## Si(100)-(2×1) with a monolayer of hydrogen (one H on every dimerized Si), reaction Si-H* + AlMe2Cl → Si-AlMeCl* + CH4 (ligand exchange on a hydrogen-ended surface), 1.18 nm² cell
r2SCAN+rVV10 results
remark: not checked against measurements
adsorption energy prior to reaction (negative values indicate binding): -0.58 eV
reaction energy after byproduct desorption, relative to the separated reactants: -0.62 eV
reaction energy from isolated reactants to adsorbed products (before desorption): -0.83 eV
desorption energy of the gas-phase product: 0.21 eV